First-principles data

We ran PBE on Tl2WO4 (thallium tungstate) in P-3m1 and found that its density ρ is 7.21 g/cc, its decomposition energy (negative if stable) is -161 meV atom⁻¹ and its energy of cohesion is 5.21 eV atom⁻¹. In experiments on Tl2WO4 (hexagonal), the density is 7.854 g/cm³.
When Ba2BC3N3 in P-1 is calculated with r2SCAN, the mean atomic volume is 16 A^3/atom.
When Ti2VB6 in P6/mmm is calculated with r2SCAN, the formation enthalpy is -1.0 eV atom⁻¹.
When SrCu2O3 in P4/mmm is calculated with r2SCAN, the maximum atomic magnetic moment μ_max is 0.58 μ_B, the J_s is 0.10 T, the spin polarization ratio at the Fermi energy (absolute value) is 29 % and the min(E_non-FM) − E_FM is 92 meV per magnetic atom.
We ran r2SCAN on NaFeSiF7 in C2/m and found that its formation enthalpy is -3.0 eV atom⁻¹.
When Be(OH)2 (beryllium hydroxide) in P212121 is calculated with an optimally tuned hybrid, the calculated bandgap is 9.9 eV.
We ran PBEsol, at 300 K with vibrations on Rb2NiBr6 in Fm-3m and found that its V(300 K) from PBEsol including phonons is 30.46 A^3/atom.
When MoIBr3 in P-1 is calculated with r2SCAN+rVV10, the maximum atomic magnetic moment μ_max is 1.88 μ_B, the J_s is 0.00 T and the min(E_non-FM) − E_FM is -118 meV per magnetic atom.
When Rb2NaGaAs2 in Ibam is calculated with rev-vdW-DF2, the magnetic moment per atom is 0.0 Bohr magnetons per atom.
When KMo2Cl4F3 in C2 is calculated with a test of r2SCAN's magnetic order (no splitting calculated), the average altermagnetic spin splitting (HSE06) is 0.000 eV.
We ran r2SCAN on Ba2Be3O5 in P321 and found that its calculated bandgap is 3.4 eV.
We ran r2SCAN on beta-brass (CuZn) in Pm-3m and found that its shear modulus is 40 GPa and its Young modulus is 110 GPa. In the lab, CuZn (Pm-3m) shows a shear modulus of 36.9 GPa (298 K, Hill average of single-crystal elastic constants, ultrasonic). In the lab, CuZn (bcc) shows a Young's modulus of 98.067 GPa (polycrystal).